DFT results

InScYN$_{3}$ (space group I4mm), (110) plane strained biaxially by +1.5%
functional: r2SCAN
theoretical direct gap E$_{g}$,dir: 1.089 eV

orthorhombic silicon diselenide
functional: HSE06@PBE
theoretical direct gap E$_{g}$,dir: 2.872 eV

wurtzite gallium nitride, (0001) plane strained biaxially by +3%
functional: GW (G₀W₀@PBE)
theoretical direct gap E$_{g}$,dir: 2.041 eV
measured: unstrained GaN (hexagonal, P63mc): band gap = 3.44 eV (298 K)

Rb$_{2}$Ge$_{2}$Br$_{3}$I$_{3}$ (space group Cm), same cell size and shape as Cs$_{2}$Ge$_{2}$Br$_{3}$I$_{3}$
functional: optB88-vdW
theoretical direct gap E$_{g}$,dir: 0.635 eV